Within DFT-PBEsol, intermetallic Pt4ZnIn2Ga (Fmm2) is found to have an atomic volume of 16 Å³/atom.
Cu4Sc2Lu2O4SeS3 (I4mm) was studied in DFT-PBEsol, where its atomic volume equals 14 Å³/atom.
intermetallic TiWAg3Al3 (Pmmm) was studied in EAM (force field), where its atomic volume equals 17 Å³/atom.
Y3Au5 (P-62m) was studied in DFT-r2SCAN, where its atomic volume equals 22 Å³/atom.
Within DFT-PBEsol, the copper nickel zinc silicide CuNiZn2Si (P2/m) is found to have an atomic volume of 13 Å³/atom.
AgInTeSe (P21) was studied in DFT-r2SCAN, where its atomic volume equals 31 Å³/atom.
ZrSeH2 (R3m) was studied in WC, where its atomic volume equals 12 Å³/atom.
Within DFT-PBEsol, intermetallic Ti3MoFe2 (P4/mmm) is found to have an atomic volume of 13 Å³/atom.